DFT results

W(CO)6/hydroxylated α-Al2O3(0001), bridging OH density 15.3 nm⁻², coverage 0.73 per nm², intact | r2SCAN+rVV10 (remark: not checked against measurements) | adsorption energy (negative if bound): -0.46 eV
SiHCl3(ads) on a-SiO2, Si-CH3 site density 4.1 /nm², coverage 0.69 per nm², intact | r2SCAN+rVV10 (remark: not checked against measurements; one small patch, and a learned potential made the glass) | adsorption energy (negative if bound): -0.44 eV